DFT results

Q: What does r²SCAN give for WTeO6 [R-3] (remark: doubtful: two programs disagree under PBEsol)?
A: The static relative permittivity is 34.3.

Task: estimate the r2SCAN+D3(BJ)-ATM result for TaHfAlO6 [P4_2nm].
Answer: static relative permittivity 24.9

Q: What does GGA-PBEsol give for HgNa2SiS3Se [Cm]?
A: The static relative permittivity is 11.2.

Q: What does r²SCAN give for CdCaF4 [I4_1/amd]?
A: The static relative permittivity is 7.6.

Q: What does GGA-PBEsol give for ordered IrPTe0.25S0.75 [R3]?
A: The static relative permittivity is 19.6.

Q: What does GGA-PBEsol give for YLiS2 [P-3m1]?
A: The static relative permittivity is 20.5.

Task: estimate the GGA-PBEsol result for ordered Cs0.5Rb1.5S [P-4m2].
Answer: static relative permittivity 6.6

Q: What does r²SCAN give for InLi2RbBr5Cl [P1]?
A: The static relative permittivity is 7.1.

Task: estimate the r²SCAN result for YRbSTe [R3m] (constrained to the CsYSTe lattice).
Answer: static relative permittivity 13.1

Task: estimate the r²SCAN result for Li2MgHgF6 [R3] (+2% uniaxial strain along [0001]).
Answer: static relative permittivity 8.9

Task: estimate the GGA-PBEsol result for ZnSiN2 [R3m] (remark: doubtful).
Answer: static relative permittivity 10.8

Task: estimate the GGA-PBEsol result for Na2SiP2 [Ibam] (remark: doubtful).
Answer: static relative permittivity 15.2

Q: What does GGA-PBEsol give for ordered CsAuZnTe1.5Se0.5 [Cm]?
A: The static relative permittivity is 12.0.

Task: estimate the GGA-PBEsol result for ScZn2LiSe4 [I-42m] (under 1 GPa).
Answer: static relative permittivity 9.5

Task: estimate the GGA-PBEsol result for TaLiNaCsS4 [I-4] (under 1 GPa).
Answer: static relative permittivity 7.9

Q: What does GGA-PBEsol give for CdHgZnS3 [Imm2] (remark: doubtful)?
A: The static relative permittivity is 13.4.